Simulation summary

Q: What does MGGAC give for MnGa2S4 in I-4 (+1.5% biaxial strain in the (001) plane)?
A: The highest spin moment of any atom is 4.474 Bohr magnetons.

Q: What does r2SCAN+SOC give for BaCrF6 in R-3m (-1% biaxial strain in the (0001) plane) (remark: doubtful: the run may have ended in a false, metastable or unconverged electronic or spin state)?
A: The D(E) averaged from about 0.2 eV below to about 0.2 eV above EF is 0.625 states/eV per atom.

Q: What does PET-OMAD-S (machine-learned potential) give for B5N3PAs in Imm2?
A: The shear modulus (VRH average) is 173.9 GPa, the E_Hill is 422.4 GPa, the ν_VRH is 0.214, the estimated Vickers hardness (empirical correlation) is 26.27 GPa, the polycrystalline longitudinal sound velocity is 10.85 km s⁻¹ and the speed of sound (shear waves, polycrystal) is 6.541 km s⁻¹.

Task: estimate the HISS result for RuNi2Cu in P-6m2, no. 187 (uniaxially strained by -1.5% along [1-100]).
Answer: D(E) averaged from about 0.2 eV below to about 0.2 eV above EF 0.574 states/eV per atom and average vF 5.441 10⁵ m/s